First-principles data

The point defect Hg_In in trigonal Cu2InGaO4 (space group P-3m1) (1 out of 4) was studied in PBE+D3(BJ) (remark: doubtful: the run may have ended in a false, metastable or unconverged electronic or spin state), where its calculated maximum bandgap in the neighbourhood of the Fermi energy equals 0.345 eV and its calculated HOMO-LUMO energy gap ΔEHL equals 0.000 eV.

The neutral point defect Vac_Cr in cubic Sr2CrVO6 (space group Fm-3m) (40-atom supercell) was studied in DFT-PBE, where its calculated maximum bandgap in the neighbourhood of the Fermi energy equals 0.202 eV and its calculated HOMO-LUMO energy gap ΔEHL equals 0.000 eV.

Within DFT-HSE06, the point defect S_Br in a sheet of InBiPBr (in-plane strain εxx = εyy = +2%, 11.1% S) is found to have a calculated HOMO-LUMO energy gap ΔEHL of 0.000 eV.

Within PBE+D3(BJ), the neutral point defect V_S (site 4 of 4) in orthorhombic WMo3S8 (space group Pmm2) (24 atoms per supercell, pure elements as reference) is found to have a ΔEf of 3.36 eV.

Within DFT (LDA), the point defect P_Ge (site 2 of 2) in trigonal Si3CGe2 (space group P3m1) (x_P = 25%) is found to have a DOS within ~0.4 eV of EF of 0.243 states/eV per atom.

Within PBE0, monoclinic SiGe2S6 (space group C2) (remark: doubtful: it includes the strain energy of another functional's geometry) is found to have a ΔE_mix vs. P3221 SiS2 and P3221 GeS2 of -1.774 meV atom⁻¹.

Within PBEsol+D3, a nanosheet of rhombohedral CdCl2 (space group R-3m) (1-layer-thick film) is found to have an ionization energy of 8.04 eV.

The (010) surface of Ga2Te3 (space group Cc) (6.4 Å film) was studied in PBEsol+D3, where its ionization energy equals 5.01 eV.

Within WC, the (001) surface of VW2Si6 (space group Fmmm) (6.8 Å film) (remark: doubtful: it includes the strain energy of another functional's geometry) is found to have a surface energy σ of 2.55 J/m2.

Within DFT-r2SCAN, the (010) face of monoclinic Ag2CuSn (space group P21/m) (7.0 Å thick film) is found to have a DOS within ~0.2 eV of EF of 0.354 states/eV per atom.

The (010) face of monoclinic InGaPAs (space group Cm) (6.2 Å thick film) was studied in DFT-PBE, where its mean distance to the closest neighbouring atom equals 2.453 Å, its vertical distance between the film's topmost and bottommost nuclei equals 4.746 Å and its shortest nearest-neighbor distance equals 2.341 Å.

trigonal HfTi2N3 (space group P-3m1) was studied in MACE-MPA-0 (machine-learned potential), where its volume per atom equals 10.3 Å³/atom.

Within DFT-PBE, the (100) face of tetragonal SnPb2CGe2 (space group I-4m2) (4.2 Å thick film) (remark: doubtful: it includes the strain energy of another functional's geometry) is found to have a surface energy σ of 0.43 J/m2.

monoclinic Ge3Si3N8 (space group Cc) was studied in SevenNet-0 (machine-learned potential), where its heat of formation equals -0.62 eV per atom.

The neutral point defect Si_Ge in cubic Si4GeC3 (space group P-43m) (32-atom supercell) was studied in DFT-PBEsol (remark: doubtful), where its DOS within ~0.4 eV of EF equals 0.117 states/eV per atom.

GeSiO4 (space group C2221) was studied in PBE0@PBE, where its calculated maximum bandgap in the neighbourhood of the Fermi energy equals 7.216 eV and its calculated HOMO-LUMO energy gap ΔEHL equals 7.216 eV.

Al4P3As (space group Cm) was studied in DFT-r2SCAN, where its volume per atom equals 21.1 Å³/atom.

orthorhombic Ru2GeSi (space group Pmn21) was studied in DFT-PBEsol, where its heat of formation equals -0.42 eV per atom.

The (010) face of monoclinic Zn4S3Se (space group Cm) (7.7 Å thick film) was studied in PBE0@PBE, where its calculated minimum vertical band gap equals 4.438 eV.

Within DFT-PBEsol, monoclinic SnGeSi10 (space group Pm) is found to have a density of 3.071 g/cc, a mean distance to the closest neighbouring atom of 2.371 Å, a lattice constant a of 6.788 Å, a b-axis length of 3.917 Å, a c-axis length of 9.601 Å and a conventional-cell β of 90.06 deg.

Within DFT-r2SCAN, the point defect Sb_Si in trigonal SiGe (space group P3m1) (1 out of 18) is found to have a calculated maximum bandgap in the neighbourhood of the Fermi energy of 0.437 eV and a calculated HOMO-LUMO energy gap ΔEHL of 0.000 eV. As measured, Si0.5Ge0.5 (alloy, amorphous) has an optical gap of 1.45 eV (film, hydrogenated a-Si,Ge:H, about 50 at.% Ge, glow discharge, Tauc plot).

A neutral N vacancy (site 1 of 8) in SiGe5N8 (space group Pm) (28-atom cell) was studied in DFT-PBE (remark: doubtful), where its net spin magnetic moment per cell equals 0.333 Bohr magnetons and its maximum spin magnetic moment on a single atom equals 0.043 Bohr magnetons.

The (11-20) face of trigonal GaAlN2 (space group P3m1) (7.9 Å thick film) was studied in HSE06@PBE, where its ionization energy equals 6.57 eV.

The (110) face of B2 YRh (12.0 Å thick film) was studied in DFT-PBEsol, where its surface energy σ equals 1.43 J/m2.

The (001) face of monoclinic Ni3Al4 (space group C2/m) (13.6 Å thick film) was studied in EAM (force field), where its surface energy σ equals 1.64 J/m2.

Within DFT-PBEsol, cubic In4AsSb3 (space group P-43m) is found to have a heat of formation of -0.09 eV per atom.

Within PBE+rVV10L, monoclinic FeNiGeSi (space group P21) (remark: doubtful: it includes the strain energy of another functional's geometry) is found to have a heat of formation of -0.36 eV per atom.

Within DFT-HSE06, a sheet of MoAsF (space group R3m) (2 layers) is found to have a calculated bandgap energy of 1.49 eV.

Within rSCAN, the (11-20) face of wurtzite GaP (5.7 Å thick film) is found to have an EA of 4.64 eV. Experiment gives GaP (F-43m) an electron affinity of 3.7 eV.

The point defect Ir_Ru in rhombohedral Ba2LaRuO6 (space group R-3) (x_Ir = 25%) was studied in DFT-PBEsol, where its maximum spin magnetic moment on a single atom equals 1.465 Bohr magnetons.

Within PET-OMat-S+D3(BJ) (machine-learned potential), the point defect Sb_Mg in monoclinic H4MgZnO4 (space group C2/m) (1 out of 4) is found to have a substitutional energy of 5.97 eV.

Within PBE+D3, Janus SnSSe is found to have an electron effective mass of 0.36 mₑ.